Relaxed structures from a DFT study of In on Pt's site at the 1/2⟨110⟩ 60° dislocation in Pt (Fm-3m)

They can include metastable forms and reference structures, such as a clean host or a free molecule. Learned potentials proposed many of the starting structures, and made any amorphous part.

The defect in the dipole's cell (InPt629), relaxed in PBEsol with the first 423 atoms held:
630
Lattice="42.2779 0 -0.6929 1.1936 27.1104 0.6847 0 0 8.3149" pbc="T T T"
Pt 40.86 10.074 -0.264
Pt 42.398 12.442 -0.335
Pt 39.259 14.587 -0.259
Pt 14.929 1.365 -0.198
Pt 39.349 7.726 -0.17
Pt 36.134 9.88 -0.16
Pt 37.696 12.225 -0.211
Pt 41.211 3.319 -0.053
Pt 37.839 5.403 -0.083
Pt 34.557 14.402 -0.139
Pt 34.724 0.798 -0.013
Pt 39.685 1.034 0.012
Pt 36.293 3.096 -0.031
Pt 32.961 19.008 -0.016
Pt 28.44 18.987 0.079
Pt 30.981 21.285 0.077
Pt 6.497 8.136 0.16
Pt 23.827 19.183 0.162
Pt 19.104 19.406 0.208
Pt 25.807 21.382 0.175
Pt 20.867 21.591 0.25
Pt 27.601 23.53 0.167
Pt 3.283 10.302 0.276
Pt 32.673 23.462 0.268
Pt 22.611 23.738 0.27
Pt 1.832 7.935 0.397
Pt 3.902 3.552 0.641
Pt 0.425 5.613 0.55
Pt 34.325 25.638 0.584
Pt 2.385 1.282 0.67
Pt 5.384 5.79 0.67
Pt 7.409 1.505 0.841
Pt 36.349 21.351 0.757
Pt 37.831 23.591 0.782
Pt 42.799 23.824 0.782
Pt 39.347 25.862 0.753
Pt 41.306 21.53 0.872
Pt 39.896 19.208 1.022
Pt 40.049 12.33 1.115
Pt 41.607 14.702 1.062
Pt 38.444 16.842 1.143
Pt 12.444 1.446 1.191
Pt 9.064 3.68 1.159
Pt 41.734 7.829 1.162
Pt 38.498 9.97 1.181
Pt 35.341 12.139 1.224
Pt 36.91 14.479 1.191
Pt 14.135 3.605 1.255
Pt 40.266 5.507 1.277
Pt 10.762 5.854 1.346
Pt 36.963 7.631 1.253
Pt 13.284 8.148 1.343
Pt 33.757 16.672 1.294
Pt 35.228 19.006 1.259
Pt 37.2 0.908 1.405
Pt 42.171 1.156 1.377
Pt 38.747 3.204 1.353
Pt 8.763 8.133 1.436
Pt 30.706 18.963 1.42
Pt 2.049 26.11 1.411
Pt 7.009 26.345 1.436
Pt 10.299 10.499 1.458
Pt 11.866 12.784 1.473
Pt 13.451 15.044 1.499
Pt 8.742 15.061 1.545
Pt 15.062 17.283 1.539
Pt 10.327 17.362 1.539
Pt 26.149 19.072 1.509
Pt 7.154 19.589 1.536
Pt 28.346 21.308 1.51
Pt 3.893 21.74 1.505
Pt 8.726 21.892 1.52
Pt 30.121 23.47 1.534
Pt 5.439 24.047 1.453
Pt 5.625 10.413 1.583
Pt 7.17 12.741 1.56
Pt 4.032 14.919 1.631
Pt 5.595 17.263 1.58
Pt 21.477 19.298 1.577
Pt 2.381 19.417 1.591
Pt 16.719 19.502 1.596
Pt 11.931 19.631 1.558
Pt 33.658 21.317 1.557
Pt 23.322 21.483 1.603
Pt 13.566 21.857 1.617
Pt 25.098 23.625 1.606
Pt 10.327 24.161 1.561
Pt 4.186 8.041 1.68
Pt 0.937 10.184 1.742
Pt 2.468 12.557 1.679
Pt 0.869 17.07 1.684
Pt 18.426 21.693 1.653
Pt 20.14 23.853 1.695
Pt 15.229 24.049 1.711
Pt 11.971 26.372 1.709
Pt 16.908 26.219 1.792
Pt 2.878 5.714 1.933
Pt 1.406 3.435 2.005
Pt 35.275 23.471 2.022
Pt 4.893 1.414 2.082
Pt 36.84 25.73 2.113
Pt 41.839 25.987 2.124
Pt 6.46 3.672 2.175
Pt 40.326 23.708 2.189
Pt 42.273 19.314 2.337
Pt 38.853 21.428 2.261
Pt 42.398 12.442 2.437
Pt 40.791 16.959 2.449
Pt 9.943 1.492 2.474
Pt 40.859 10.074 2.507
Pt 39.259 14.587 2.513
Pt 37.541 19.102 2.509
Pt 14.929 1.365 2.573
Pt 8.079 5.824 2.644
Pt 39.349 7.726 2.602
Pt 36.134 9.88 2.612
Pt 37.696 12.225 2.561
Pt 34.557 14.402 2.632
Pt 36.102 16.73 2.608
Pt 36.293 3.096 2.741
Pt 41.211 3.319 2.719
Pt 11.615 3.668 2.662
Pt 37.839 5.403 2.688
Pt 13.394 5.828 2.683
Pt 34.724 0.798 2.759
Pt 39.685 1.034 2.783
Pt 11.017 8.177 2.773
Pt 12.629 10.482 2.798
Pt 14.214 12.732 2.826
Pt 32.961 19.008 2.756
Pt 30.98 21.285 2.848
Pt 2.986 23.939 2.84
Pt 4.534 26.236 2.789
Pt 6.497 8.136 2.932
Pt 7.97 10.47 2.898
Pt 9.519 12.784 2.899
Pt 15.803 14.967 2.87
Pt 11.096 15.078 2.904
Pt 17.423 17.193 2.923
Pt 7.96 17.331 2.938
Pt 12.695 17.344 2.923
Pt 28.44 18.987 2.851
Pt 23.827 19.183 2.934
Pt 4.767 19.512 2.939
Pt 9.541 19.634 2.925
Pt 25.807 21.382 2.947
Pt 1.466 21.637 2.916
Pt 6.312 21.83 2.886
Pt 11.142 21.902 2.95
Pt 27.601 23.53 2.939
Pt 7.883 24.131 2.87
Pt 9.486 26.403 2.935
Pt 3.283 10.302 3.048
Pt 4.817 12.664 3.001
Pt 6.387 15.004 2.968
Pt 3.231 17.173 3.01
Pt 19.104 19.406 2.98
Pt 14.325 19.58 2.967
Pt 20.867 21.591 3.021
Pt 15.994 21.783 3.035
Pt 32.672 23.462 3.04
Pt 22.611 23.738 3.042
Pt 12.779 24.121 3.044
Pt 1.679 14.814 3.077
Pt 17.681 23.958 3.103
Pt 1.832 7.935 3.169
Pt 14.443 26.308 3.173
Pt 0.425 5.613 3.322
Pt 2.385 1.282 3.441
Pt 3.902 3.552 3.412
Pt 5.385 5.79 3.442
Pt 34.325 25.638 3.356
Pt 36.348 21.351 3.529
Pt 39.347 25.862 3.524
Pt 7.409 1.505 3.613
Pt 41.306 21.53 3.643
Pt 37.831 23.591 3.554
Pt 42.799 23.824 3.553
Pt 41.607 14.702 3.833
Pt 39.896 19.208 3.794
Pt 9.064 3.68 3.931
Pt 41.734 7.829 3.933
Pt 40.049 12.33 3.886
Pt 38.444 16.842 3.915
Pt 12.444 1.446 3.963
Pt 14.135 3.605 4.027
Pt 40.266 5.507 4.048
Pt 36.963 7.631 4.025
Pt 38.498 9.97 3.953
Pt 35.341 12.139 3.996
Pt 36.91 14.479 3.962
Pt 35.228 19.006 4.031
Pt 42.171 1.156 4.149
Pt 38.747 3.204 4.125
Pt 10.763 5.854 4.118
Pt 13.284 8.148 4.114
Pt 33.757 16.672 4.065
Pt 37.2 0.908 4.177
Pt 8.763 8.133 4.208
Pt 10.299 10.499 4.23
Pt 11.866 12.784 4.245
Pt 30.706 18.963 4.192
Pt 5.439 24.047 4.225
Pt 2.049 26.11 4.182
Pt 7.009 26.345 4.208
Pt 7.17 12.741 4.331
Pt 13.451 15.044 4.271
Pt 8.742 15.061 4.316
Pt 15.062 17.283 4.311
Pt 10.327 17.362 4.311
Pt 26.149 19.072 4.281
Pt 21.477 19.298 4.349
Pt 7.153 19.589 4.308
Pt 11.931 19.631 4.33
Pt 28.345 21.308 4.282
Pt 33.657 21.317 4.329
Pt 3.893 21.74 4.277
Pt 8.726 21.892 4.292
Pt 30.12 23.47 4.306
Pt 10.327 24.161 4.332
Pt 5.625 10.413 4.355
Pt 2.468 12.557 4.45
Pt 4.032 14.919 4.403
Pt 5.595 17.263 4.352
Pt 2.381 19.417 4.362
Pt 16.719 19.502 4.367
Pt 23.322 21.483 4.375
Pt 18.426 21.693 4.425
Pt 13.566 21.857 4.389
Pt 25.097 23.625 4.377
Pt 4.186 8.041 4.452
Pt 0.937 10.184 4.514
Pt 0.869 17.07 4.456
Pt 20.14 23.853 4.467
Pt 15.229 24.049 4.482
Pt 11.971 26.372 4.48
Pt 16.908 26.219 4.564
Pt 2.878 5.714 4.705
Pt 1.406 3.435 4.777
Pt 35.275 23.471 4.794
Pt 4.894 1.414 4.854
Pt 6.46 3.672 4.947
Pt 36.84 25.729 4.884
Pt 41.839 25.987 4.895
Pt 38.853 21.428 5.033
Pt 40.325 23.708 4.96
Pt 42.273 19.314 5.109
Pt 9.943 1.492 5.246
Pt 42.398 12.442 5.208
Pt 40.791 16.959 5.22
Pt 14.929 1.365 5.345
Pt 40.859 10.074 5.279
Pt 37.696 12.225 5.332
Pt 39.259 14.587 5.284
Pt 37.541 19.102 5.281
Pt 11.615 3.668 5.433
Pt 8.079 5.824 5.416
Pt 39.349 7.726 5.373
Pt 36.134 9.88 5.384
Pt 34.557 14.402 5.404
Pt 36.102 16.73 5.38
Pt 34.724 0.798 5.53
Pt 36.293 3.096 5.513
Pt 41.211 3.319 5.491
Pt 37.839 5.403 5.46
Pt 13.394 5.828 5.455
Pt 11.017 8.177 5.545
Pt 32.961 19.008 5.528
Pt 39.685 1.034 5.555
Pt 12.629 10.482 5.569
Pt 14.214 12.732 5.597
Pt 15.803 14.967 5.641
Pt 28.44 18.987 5.622
Pt 30.98 21.285 5.62
Pt 2.986 23.939 5.612
Pt 7.883 24.131 5.642
Pt 4.534 26.236 5.56
Pt 6.497 8.136 5.703
Pt 7.97 10.47 5.67
Pt 9.519 12.784 5.67
Pt 6.387 15.004 5.739
Pt 11.096 15.078 5.675
Pt 17.423 17.193 5.695
Pt 7.96 17.331 5.71
Pt 12.695 17.344 5.695
Pt 23.827 19.183 5.705
Pt 4.767 19.512 5.711
Pt 9.541 19.634 5.697
Pt 14.325 19.58 5.739
Pt 25.806 21.382 5.718
Pt 1.465 21.637 5.688
Pt 6.312 21.83 5.658
Pt 11.142 21.902 5.722
Pt 27.6 23.529 5.711
Pt 9.486 26.403 5.706
Pt 3.283 10.302 5.819
Pt 4.817 12.664 5.772
Pt 1.679 14.814 5.848
Pt 3.231 17.173 5.782
Pt 19.104 19.406 5.751
Pt 20.867 21.591 5.793
Pt 15.994 21.783 5.807
Pt 32.672 23.462 5.812
Pt 22.61 23.738 5.813
Pt 12.779 24.121 5.815
Pt 1.832 7.935 5.94
Pt 17.68 23.958 5.875
Pt 14.443 26.308 5.944
Pt 0.425 5.613 6.093
Pt 34.325 25.638 6.127
Pt 2.385 1.282 6.213
Pt 3.902 3.552 6.184
Pt 5.385 5.79 6.213
Pt 36.348 21.351 6.3
Pt 37.831 23.591 6.326
Pt 42.799 23.824 6.325
Pt 39.347 25.862 6.296
Pt 7.409 1.505 6.384
Pt 41.306 21.53 6.415
Pt 41.607 14.702 6.605
Pt 39.896 19.208 6.565
Pt 12.444 1.446 6.735
Pt 9.064 3.68 6.702
Pt 41.734 7.829 6.705
Pt 38.498 9.97 6.725
Pt 40.049 12.33 6.658
Pt 36.91 14.479 6.734
Pt 38.444 16.842 6.686
Pt 14.135 3.605 6.798
Pt 40.266 5.507 6.82
Pt 36.963 7.631 6.797
Pt 35.341 12.139 6.768
Pt 33.757 16.672 6.837
Pt 35.228 19.006 6.802
Pt 37.2 0.908 6.948
Pt 42.171 1.156 6.921
Pt 38.747 3.204 6.897
Pt 10.762 5.854 6.889
Pt 13.284 8.148 6.886
Pt 8.763 8.133 6.98
Pt 10.299 10.499 7.002
Pt 11.866 12.784 7.017
Pt 13.451 15.044 7.042
Pt 30.706 18.962 6.963
Pt 3.893 21.74 7.048
Pt 5.439 24.047 6.996
Pt 2.049 26.11 6.954
Pt 7.009 26.345 6.979
Pt 5.625 10.413 7.126
Pt 7.17 12.741 7.103
Pt 8.742 15.061 7.088
Pt 5.595 17.263 7.123
Pt 15.062 17.283 7.083
Pt 10.327 17.362 7.083
Pt 26.149 19.072 7.053
Pt 21.477 19.298 7.12
Pt 2.381 19.417 7.134
Pt 16.719 19.502 7.139
Pt 7.153 19.589 7.08
Pt 11.931 19.631 7.101
Pt 28.345 21.308 7.054
Pt 33.657 21.317 7.101
Pt 23.322 21.483 7.147
Pt 8.726 21.892 7.063
Pt 30.12 23.47 7.078
Pt 25.097 23.625 7.149
Pt 10.327 24.161 7.104
Pt 4.186 8.041 7.224
Pt 2.468 12.557 7.222
Pt 4.032 14.919 7.174
Pt 0.869 17.07 7.227
Pt 18.426 21.693 7.196
Pt 13.566 21.857 7.16
Pt 20.14 23.853 7.239
Pt 0.937 10.184 7.286
Pt 15.229 24.049 7.254
Pt 16.908 26.219 7.336
Pt 11.971 26.372 7.252
Pt 1.406 3.435 7.549
Pt 2.878 5.714 7.477
Pt 4.893 1.414 7.625
Pt 35.275 23.471 7.566
Pt 6.46 3.672 7.718
Pt 40.325 23.708 7.732
Pt 36.84 25.729 7.656
Pt 41.839 25.987 7.667
Pt 38.853 21.428 7.804
Pt 42.273 19.314 7.88
Pt 9.943 1.492 8.018
Pt 40.791 16.959 7.992
Pt 37.541 19.102 8.053
Pt 11.615 3.668 8.205
Pt 8.079 5.824 8.187
Pt 13.393 5.828 8.227
Pt 36.102 16.73 8.152
Pt 11.017 8.177 8.317
Pt 12.629 10.482 8.341
Pt 4.533 26.236 8.332
Pt 7.97 10.47 8.442
Pt 14.214 12.732 8.369
Pt 9.519 12.784 8.442
Pt 15.803 14.967 8.413
Pt 11.096 15.078 8.447
Pt 6.312 21.83 8.429
Pt 2.986 23.939 8.384
Pt 7.883 24.131 8.414
Pt 4.817 12.664 8.544
Pt 6.387 15.004 8.511
Pt 17.423 17.193 8.467
Pt 7.96 17.331 8.482
Pt 12.695 17.344 8.467
Pt 4.767 19.512 8.483
Pt 9.541 19.634 8.468
Pt 14.325 19.58 8.511
Pt 1.465 21.637 8.46
Pt 11.142 21.902 8.493
Pt 9.485 26.403 8.478
Pt 1.679 14.814 8.62
Pt 3.231 17.173 8.554
Pt 15.994 21.783 8.578
Pt 17.68 23.958 8.647
Pt 12.779 24.121 8.587
Pt 14.443 26.308 8.716
Pt 24.83 0.911 -0.372
Pt 29.767 0.762 -0.283
Pt 19.888 1.14 -0.295
Pt 26.516 3.066 -0.296
Pt 28.17 5.279 -0.195
Pt 23.311 5.443 -0.229
Pt 25.012 7.635 -0.166
Pt 31.407 2.979 -0.138
Pt 33.01 5.249 -0.097
Pt 29.826 7.507 -0.144
Pt 34.582 7.553 -0.114
Pt 31.408 9.78 -0.118
Pt 26.667 9.853 -0.117
Pt 28.277 12.093 -0.076
Pt 32.986 12.082 -0.123
Pt 23.571 12.297 -0.052
Pt 29.862 14.355 -0.052
Pt 25.169 14.504 0.011
Pt 31.429 16.642 -0.038
Pt 20.488 14.743 0.062
Pt 26.769 16.728 0.053
Pt 22.11 16.966 0.121
Pt 29.294 25.686 0.233
Pt 24.326 25.874 0.277
Pt 19.376 26.111 0.374
Pt 27.294 0.821 1.024
Pt 22.359 1.02 1.043
Pt 17.406 1.257 1.141
Pt 24.055 3.174 1.089
Pt 19.122 3.393 1.149
Pt 28.954 3.014 1.151
Pt 30.593 5.238 1.243
Pt 25.746 5.338 1.155
Pt 20.867 5.543 1.172
Pt 15.928 5.75 1.246
Pt 27.424 7.556 1.22
Pt 22.606 7.73 1.209
Pt 32.249 0.739 1.261
Pt 33.849 3.011 1.324
Pt 35.421 5.311 1.308
Pt 32.197 7.508 1.27
Pt 17.891 7.948 1.263
Pt 29.037 9.796 1.27
Pt 33.771 9.812 1.255
Pt 24.299 9.958 1.264
Pt 19.612 10.168 1.302
Pt 30.633 12.064 1.29
Pt 25.926 12.17 1.324
Pt 32.21 14.358 1.293
Pt 14.957 10.408 1.369
Pt 21.235 12.393 1.36
Pt 16.558 12.637 1.411
Pt 27.515 14.408 1.367
Pt 22.828 14.618 1.425
Pt 29.098 16.659 1.394
Pt 18.148 14.861 1.467
Pt 24.441 16.839 1.477
Pt 19.771 17.084 1.527
Pt 26.806 25.768 1.62
Pt 31.794 25.646 1.724
Pt 21.848 25.991 1.713
Pt 24.826 0.914 2.401
Pt 29.764 0.764 2.487
Pt 19.876 1.131 2.476
Pt 26.505 3.083 2.485
Pt 21.577 3.262 2.495
Pt 23.296 5.428 2.541
Pt 31.404 2.98 2.633
Pt 16.638 3.507 2.586
Pt 28.169 5.278 2.577
Pt 18.413 5.648 2.589
Pt 29.804 7.509 2.636
In 25.01 7.634 2.603
Pt 20.246 7.835 2.619
Pt 32.987 12.082 2.648
Pt 33.008 5.249 2.674
Pt 34.58 7.553 2.657
Pt 15.572 8.061 2.684
Pt 31.403 9.78 2.654
Pt 26.676 9.864 2.655
Pt 21.951 10.049 2.669
Pt 17.283 10.294 2.718
Pt 28.288 12.113 2.696
Pt 23.577 12.272 2.727
Pt 29.866 14.365 2.72
Pt 31.429 16.644 2.734
Pt 18.898 12.516 2.77
Pt 25.17 14.495 2.783
Pt 20.489 14.74 2.833
Pt 26.768 16.727 2.825
Pt 22.11 16.962 2.891
Pt 29.293 25.688 3.004
Pt 24.325 25.874 3.049
Pt 19.373 26.11 3.146
Pt 27.294 0.82 3.791
Pt 22.357 1.018 3.816
Pt 17.407 1.258 3.915
Pt 28.955 3.014 3.924
Pt 24.052 3.171 3.863
Pt 19.123 3.393 3.922
Pt 25.746 5.333 3.94
Pt 20.867 5.543 3.945
Pt 32.249 0.739 4.032
Pt 30.592 5.238 4.016
Pt 15.928 5.75 4.017
Pt 32.197 7.508 4.038
Pt 27.423 7.554 4.006
Pt 22.606 7.729 3.997
Pt 17.891 7.948 4.031
Pt 29.036 9.796 4.043
Pt 33.77 9.812 4.026
Pt 33.849 3.011 4.095
Pt 35.421 5.312 4.079
Pt 24.299 9.955 4.051
Pt 19.612 10.169 4.076
Pt 14.957 10.408 4.14
Pt 30.634 12.065 4.062
Pt 25.925 12.168 4.097
Pt 21.236 12.393 4.133
Pt 27.514 14.405 4.141
Pt 32.21 14.359 4.066
Pt 16.558 12.637 4.182
Pt 22.828 14.618 4.194
Pt 18.148 14.861 4.238
Pt 29.098 16.657 4.168
Pt 24.441 16.839 4.247
Pt 19.771 17.084 4.297
Pt 26.805 25.767 4.391
Pt 31.794 25.647 4.494
Pt 21.847 25.991 4.486
Pt 24.828 0.909 5.172
Pt 19.887 1.14 5.248
Pt 29.767 0.763 5.258
Pt 26.518 3.061 5.265
Pt 21.598 3.281 5.268
Pt 23.31 5.441 5.314
Pt 31.408 2.979 5.404
Pt 16.64 3.508 5.358
Pt 33.01 5.249 5.444
Pt 28.17 5.278 5.351
Pt 18.409 5.649 5.361
Pt 29.824 7.508 5.416
Pt 25.012 7.632 5.368
Pt 34.582 7.554 5.428
Pt 20.227 7.837 5.4
Pt 31.408 9.78 5.426
Pt 26.666 9.85 5.426
Pt 21.951 10.054 5.442
Pt 32.986 12.082 5.42
Pt 15.57 8.06 5.455
Pt 17.282 10.295 5.489
Pt 28.277 12.092 5.468
Pt 23.572 12.29 5.506
Pt 18.896 12.519 5.541
Pt 29.862 14.355 5.491
Pt 31.428 16.642 5.506
Pt 25.168 14.501 5.555
Pt 20.488 14.744 5.603
Pt 26.769 16.727 5.596
Pt 22.11 16.966 5.662
Pt 29.294 25.686 5.775
Pt 24.325 25.874 5.821
Pt 19.375 26.111 5.918
Pt 27.302 0.808 6.565
Pt 22.362 1.022 6.587
Pt 24.062 3.174 6.633
Pt 17.411 1.259 6.686
Pt 28.961 3.012 6.695
Pt 19.128 3.395 6.693
Pt 25.742 5.35 6.706
Pt 20.867 5.545 6.716
Pt 32.249 0.738 6.804
Pt 30.598 5.234 6.787
Pt 15.924 5.749 6.789
Pt 32.211 7.508 6.811
Pt 27.41 7.556 6.77
Pt 22.621 7.73 6.761
Pt 17.879 7.947 6.804
Pt 29.038 9.79 6.814
Pt 33.773 9.815 6.798
Pt 24.303 9.944 6.815
Pt 19.61 10.174 6.846
Pt 30.631 12.062 6.833
Pt 32.208 14.357 6.837
Pt 33.85 3.011 6.867
Pt 35.422 5.312 6.851
Pt 14.956 10.408 6.912
Pt 25.922 12.169 6.868
Pt 21.232 12.4 6.904
Pt 27.514 14.402 6.911
Pt 29.098 16.654 6.938
Pt 16.558 12.637 6.954
Pt 22.825 14.633 6.967
Pt 18.148 14.862 7.01
Pt 24.442 16.845 7.019
Pt 19.771 17.085 7.07
Pt 26.805 25.765 7.163
Pt 31.794 25.646 7.266
Pt 21.849 25.993 7.257
Pt 21.599 3.281 8.039
Pt 16.639 3.508 8.129
Pt 18.408 5.648 8.133
Pt 20.226 7.835 8.153
Pt 15.571 8.06 8.228
Pt 21.951 10.054 8.21
Pt 17.282 10.294 8.262
Pt 18.896 12.518 8.313

The defect in the perfect supercell (InPt242), relaxed in PBEsol with the first 39 atoms held:
243
Lattice="21.6026 0 1.3858 12.0015 20.3671 1.3858 0 0 8.3149" pbc="T T T"
Pt 7.201 6.789 1.386
Pt 8.801 9.052 1.386
Pt 8.001 4.526 2.772
Pt 9.601 6.789 2.772
Pt 6.401 9.052 2.772
Pt 11.201 9.052 2.772
Pt 25.603 9.052 2.772
Pt 17.602 11.315 2.772
Pt 22.403 11.315 2.772
Pt 19.202 13.578 2.772
Pt 20.803 15.841 2.772
Pt 7.201 6.789 4.157
Pt 8.801 9.052 4.157
Pt 20.002 11.315 4.157
Pt 21.603 13.578 4.157
Pt 8.001 4.526 5.543
Pt 9.601 6.789 5.543
Pt 6.401 9.052 5.543
Pt 11.201 9.052 5.543
Pt 25.603 9.052 5.543
Pt 17.602 11.315 5.543
Pt 22.403 11.315 5.543
Pt 19.202 13.578 5.543
Pt 20.803 15.841 5.543
Pt 7.201 6.789 6.929
Pt 8.801 9.052 6.929
Pt 20.002 11.315 6.929
Pt 21.603 13.578 6.929
Pt 8.001 4.526 8.315
Pt 9.601 6.789 8.315
Pt 6.401 9.052 8.315
Pt 11.201 9.052 8.315
Pt 25.603 9.052 8.315
Pt 17.602 11.315 8.315
Pt 22.403 11.315 8.315
Pt 19.202 13.578 8.315
Pt 20.803 15.841 8.315
Pt 20.002 11.315 9.701
Pt 21.603 13.578 9.701
Pt 0.017 -0.002 0.005
Pt 2.424 -0.001 1.393
Pt 7.207 0.001 1.384
Pt 11.996 0 1.382
Pt 16.785 0 1.391
Pt 4.005 2.264 1.385
Pt 8.803 2.265 1.385
Pt 13.6 2.262 1.385
Pt 18.396 2.279 1.39
Pt 5.601 4.527 1.385
Pt 10.402 4.527 1.385
Pt 15.203 4.528 1.385
Pt 12.001 6.789 1.385
Pt 16.801 6.795 1.383
Pt 13.6 9.052 1.385
Pt 10.401 11.313 1.385
Pt 15.203 11.314 1.385
Pt 12.003 13.572 1.383
Pt 13.601 15.839 1.386
Pt 0.003 -0.002 2.77
Pt 4.821 0 2.771
Pt 9.598 0 2.77
Pt 14.378 0 2.778
Pt 19.204 -0.001 2.765
Pt 1.603 2.259 2.771
Pt 6.406 2.266 2.771
Pt 11.199 2.265 2.77
Pt 15.999 2.265 2.77
Pt 20.802 2.262 2.769
Pt 3.2 4.525 2.771
Pt 12.801 4.526 2.77
Pt 17.594 4.548 2.778
Pt 22.402 4.525 2.771
Pt 4.8 6.789 2.772
Pt 14.399 6.791 2.769
Pt 19.202 6.794 2.771
Pt 24.003 6.789 2.771
Pt 16 9.057 2.77
Pt 20.803 9.052 2.771
Pt 8 11.315 2.771
Pt 12.803 11.31 2.771
Pt 27.203 11.313 2.772
Pt 9.602 13.573 2.771
Pt 14.404 13.576 2.77
Pt 24.001 13.577 2.772
Pt 28.803 13.575 2.772
Pt 11.21 15.818 2.779
Pt 16.003 15.84 2.771
Pt 25.602 15.84 2.771
Pt 30.404 15.839 2.771
Pt 12.805 18.102 2.772
Pt 17.606 18.103 2.769
Pt 22.402 18.103 2.771
Pt 27.203 18.103 2.771
Pt 32.013 18.086 2.778
Pt 2.424 -0.001 4.147
Pt 7.203 0 4.158
Pt 11.981 0 4.156
Pt 16.799 0.001 4.155
Pt 4.005 2.264 4.156
Pt 8.802 2.264 4.157
Pt 13.595 2.265 4.156
Pt 18.401 2.266 4.154
Pt 5.6 4.527 4.157
Pt 10.401 4.527 4.157
Pt 15.197 4.53 4.155
Pt 19.999 4.529 4.156
Pt 12 6.788 4.157
Pt 16.795 6.808 4.156
Pt 21.603 6.788 4.157
Pt 13.601 9.05 4.157
Pt 18.404 9.057 4.157
Pt 23.203 9.051 4.158
Pt 10.4 11.31 4.157
Pt 15.202 11.316 4.157
Pt 24.803 11.315 4.157
Pt 12.008 13.558 4.157
Pt 16.803 13.579 4.157
Pt 26.403 13.578 4.157
Pt 13.606 15.837 4.157
Pt 18.402 15.84 4.157
Pt 23.204 15.84 4.157
Pt 28.005 15.842 4.156
Pt 15.208 18.101 4.156
Pt 20.002 18.103 4.157
Pt 24.799 18.103 4.157
Pt 29.605 18.104 4.155
Pt 0.017 -0.001 5.533
Pt 4.806 0 5.545
Pt 9.595 -0.001 5.543
Pt 14.378 0.001 5.533
Pt 19.201 0 5.546
Pt 1.601 2.263 5.541
Pt 6.402 2.264 5.543
Pt 11.198 2.264 5.544
Pt 15.999 2.265 5.538
Pt 20.801 2.262 5.542
Pt 3.202 4.527 5.542
Pt 12.801 4.526 5.543
Pt 17.594 4.549 5.532
Pt 22.402 4.525 5.542
Pt 4.803 6.79 5.542
Pt 14.399 6.791 5.543
Pt 19.202 6.794 5.542
Pt 24.003 6.789 5.543
Pt 16 9.056 5.543
Pt 20.803 9.052 5.543
Pt 8 11.315 5.543
Pt 12.803 11.31 5.543
Pt 27.203 11.315 5.543
Pt 9.601 13.573 5.542
Pt 14.404 13.576 5.544
Pt 24.004 13.578 5.543
Pt 28.803 13.578 5.542
Pt 11.209 15.818 5.534
Pt 16.002 15.84 5.543
Pt 25.604 15.841 5.542
Pt 30.407 15.838 5.542
Pt 12.804 18.102 5.541
Pt 17.604 18.102 5.544
Pt 22.398 18.101 5.543
Pt 27.201 18.107 5.541
Pt 32.005 18.1 5.542
Pt 2.403 0 6.927
Pt 7.202 -0.001 6.929
Pt 11.996 -0.001 6.929
Pt 16.785 0.001 6.919
Pt 4 2.263 6.928
Pt 8.8 2.264 6.929
Pt 13.599 2.262 6.927
Pt 18.393 2.28 6.918
Pt 5.601 4.527 6.928
Pt 10.402 4.527 6.929
Pt 15.202 4.528 6.926
Pt 20.003 4.528 6.926
Pt 12.001 6.789 6.929
Pt 16.801 6.795 6.93
Pt 21.604 6.792 6.927
Pt 13.6 9.052 6.929
Pt 18.402 9.053 6.929
Pt 23.203 9.054 6.928
Pt 10.401 11.313 6.929
Pt 15.203 11.314 6.929
Pt 24.803 11.315 6.928
Pt 12.003 13.571 6.93
Pt 16.802 13.578 6.929
Pt 26.403 13.578 6.928
Pt 13.601 15.838 6.928
Pt 18.402 15.84 6.929
Pt 23.203 15.841 6.929
Pt 28.004 15.842 6.927
Pt 15.203 18.104 6.927
Pt 20.001 18.102 6.929
Pt 24.798 18.103 6.927
Pt 29.604 18.104 6.927
Pt 4.806 0 8.312
Pt 9.6 0 8.313
Pt 14.399 -0.001 8.313
In 19.202 -0.001 8.313
Pt 1.601 2.263 8.315
Pt 6.402 2.264 8.314
Pt 11.2 2.264 8.314
Pt 16 2.264 8.312
Pt 20.81 2.274 8.313
Pt 3.203 4.528 8.315
Pt 12.804 4.525 8.314
Pt 17.601 4.529 8.313
Pt 22.415 4.543 8.314
Pt 4.803 6.79 8.316
Pt 14.4 6.79 8.314
Pt 19.203 6.789 8.314
Pt 24.009 6.798 8.315
Pt 16 9.053 8.314
Pt 20.803 9.053 8.315
Pt 8 11.314 8.315
Pt 12.803 11.313 8.315
Pt 27.202 11.312 8.314
Pt 9.6 13.578 8.314
Pt 14.403 13.577 8.314
Pt 24.001 13.577 8.314
Pt 28.802 13.575 8.313
Pt 11.202 15.837 8.314
Pt 15.999 15.842 8.314
Pt 25.601 15.839 8.313
Pt 30.403 15.839 8.313
Pt 12.804 18.102 8.314
Pt 17.603 18.103 8.314
Pt 22.401 18.103 8.315
Pt 27.202 18.103 8.312
Pt 32.011 18.087 8.307
Pt 20.003 4.527 9.7
Pt 21.604 6.792 9.7
Pt 18.402 9.053 9.7
Pt 23.203 9.055 9.701
Pt 24.803 11.315 9.701
Pt 16.802 13.578 9.7
Pt 26.397 13.569 9.7
Pt 18.402 15.84 9.7
Pt 23.203 15.84 9.7
Pt 27.991 15.823 9.699
Pt 15.204 18.105 9.7
Pt 20.003 18.103 9.7
Pt 24.804 18.104 9.699
Pt 29.596 18.092 9.698
